First-principles data

| formula | symmetry | functional | remark | formation energy per atom [eV/atom] |
|---|---|---|---|---|
| In2Ga2As3Sb | Amm2 | PBEsol+D3(BJ) | - | -0.1 |
| Y3As2Bi | P-3m1 | PBEsol | - | -1.4 |
| LaPt2AgSi2 | P-3m1 | MACE-MPA-0 (machine-learned potential) | - | -0.8 |
| SnPb7Si4 | P1 | r²SCAN+rVV10 | doubtful: it includes the strain energy of another functional's geometry | 0.3 |